[rev-vdW-DF2] Hf_Si in ZrSi₂(021) (Si termination, depth 5.3 Å), in the c < a < b setting: height of Hf relative to the top atomic plane of the clean surface = -4.66 Å, distance of Hf from the ideal lattice position = 0.63 Å, shortest Hf–Si distance = 2.56 Å, shortest Hf–Zr distance = 2.82 Å, Hf Bader charge = 0.89 e, largest host-lattice atomic displacement u_max = 0.35 Å